| crystal | space group | case | method | remark | result |
|---|---|---|---|---|---|
| trigonal ZrPtSe2Te2 | P-3m1, #164 | neutral tellurium interstitial, 24-atom cell, from the pure elements | HSE | doubtful: it includes the strain energy of another functional's geometry | E_f 2.8 eV |
| tetragonal LaRhPdGa2 | I-4m2, #119 | silver at the palladium position, 1 in 5 | HSEsol | - | average DOS within approximately ±0.4 eV of the Fermi level 0.472 states/eV per atom |
| Rb2AgNbS4 | Fddd | (010) surface, 10.1 Å film | GGA-PBEsol | - | specific surface energy 0.2 J/m2 |
| tetragonal PtNi3Al4 | I4/mmm, #139 | neutral nickel monovacancy (next to 8 Al, 5 Ni and 1 Pt), 32-atom cell, from the pure elements | GGA-PBEsol | - | E_f 1.1 eV |
| rhombohedral GeHfO3(11-20) slab | R3m, #160 | 11.5 Å film | HSE | - | ionisation energy 6.2 eV |
| tetragonal WCo2Pt(100) slab | I-4m2, #119 | 9.1 Å film | HSE | - | calculated VBM–CBM gap 0.0 eV |
| monoclinic Ta2Nb4As3P3 | Cm, #8 | germanium at the phosphorus position (next to 5 Nb and 1 Ta), 1 in 9 | r²SCAN | - | average DOS within approximately ±0.4 eV of the Fermi level 0.269 states/eV per atom |
| monoclinic Mg3S2Se | Cc, #9 | neutral magnesium monovacancy (site 3 of 3), 48-atom cell | HSE | - | calculated largest gap near EF 2.576 eV; calculated energy gap between occupied and unoccupied states 0.793 eV; total magnetic moment per cell 2 μB; maximum atom-resolved spin moment 0.596 μB |